| Formula | Symmetry | Functional | Remark | Highest phonon wavenumber at q = 0 (without LO–TO splitting) [cm⁻¹] |
|---|---|---|---|---|
| CaCoGa4 | Pmma | SevenNet-l3i5 (machine-learned potential) | without LO-TO splitting | 300 |
| Ca₇Pd₂Au₂ | No. 44 | MACE-MPA-0 (machine-learned potential) | without LO-TO splitting | 182 |
| RuRh₂Pt | No. 139 | PET-OMat-S (machine-learned potential) | without LO-TO splitting | 200 |
| Sc₆CN₂ | No. 12 | PET-OMAD-S (machine-learned potential) | without LO-TO splitting | 547 |
| ScTlGeCl₆ | No. 149 | DFT-PBEsol | without LO-TO splitting | 291 |
| Pd₆Au₂Ag | No. 12 | DFT-PBEsol | without LO-TO splitting | 200 |
| CaMg₄La₅ | No. 123 | DFT-PBEsol | without LO-TO splitting | 207 |
| half-Heusler HfRhAs | F-43m | DFT-PBEsol | without LO-TO splitting | 215 |
| Sr₂Pd₄As₃ | No. 119 | DFT-PBEsol | without LO-TO splitting | 265 |
| CsTiTe₂ | No. 15 | DFT-PBEsol | without LO-TO splitting | 300 |
| TiMnS₄ | No. 10 | rVV10 | without LO-TO splitting | 342 |
| Hf₃Ir₃GaGe₂ | No. 189 | DFT-PBEsol | without LO-TO splitting | 276 |